| Formula | Space group | Case | Method | Result |
|---|---|---|---|---|
| CMnTi3Zn2 | Fd-3m | - | r2SCAN | formation enthalpy -0.45 eV per atom |
| LiMo2AsS3 | Pm | - | r2SCAN+rVV10 | mass per unit volume 4.66 g cm⁻³; cohesive energy 4.58 eV per atom |
| TlInO2(OH)2 | Pm | - | r2SCAN+rVV10 | mass per unit volume 7.60 g cm⁻³; decomposition energy (negative if stable) 8 meV atom⁻¹; cohesive energy 3.91 eV per atom |
| GeP2Sr5 | I-4 | no spin | r2SCAN | formation enthalpy -0.95 eV per atom |
| Gd2NbO5 | P4mm | - | r2SCAN | largest local moment 6.88 μB; saturation magnetic polarisation J_s 0.00 T; unsigned degree of spin polarisation at E_F 0.00 %; magnetic energy difference ΔE = E_other − E_FM (lowest-energy other order) -16 meV per magnetic atom |
| Ba2MoNbO6 | I41/amd | double counting: following, bands: r2scan, kelvin: 600 | r2SCAN+DMFT at 600 K, paramagnetic | largest screened local moment along one axis from paramagnetic DMFT 2.53 μB; largest DMFT instantaneous on-site magnetic moment (z component) 2.76 μB |
| CoLa2S5Ti | Pnnm | - | r2SCAN+rVV10 | V/N 20.2 Å³/atom |
| BiGaO3 | Pnma | - | r2SCAN | V/N 11.7 Å³/atom |
| indium bismuthide | P42/mnm | - | the RPA on formation and cohesion (on r2SCAN's orbitals) | ACFDT-RPA formation energy 0.08 eV per atom; atomisation energy per atom within the random phase approximation (RPA) 2.41 eV per atom |
| Bi2Hf3Ta3 | R32 | - | r2SCAN | shear modulus G 23 GPa; Young's modulus 65 GPa |
| Ir3Ni2Pa | P6/mmm | - | r2SCAN | V/N 15.5 Å³/atom |
| Ba3FeN5W | Cmc21 | - | r2SCAN | net magnetization 0.00 Bohr magnetons per atom |
| (1 2 0)-oriented O4SiV2 surface | Imma | - | r2SCAN | surface energy σ 1.41 J/m^2 |
| (11-20)-oriented Ca3N2Pm3SnTl surface | R-3m | - | r2SCAN+rVV10 | surface energy σ 1.20 J/m^2 |
| Au3LaNi2Sb4 | Pm | - | r2SCAN+rVV10 | net magnetization 0.00 Bohr magnetons per atom |
| FeLa2RhTe6 | P21/c | - | r2SCAN+rVV10 | largest local moment 3.18 μB; saturation magnetic polarisation J_s 0.14 T; unsigned degree of spin polarisation at E_F 47 %; magnetic energy difference ΔE = E_other − E_FM (lowest-energy other order) 5 meV per magnetic atom |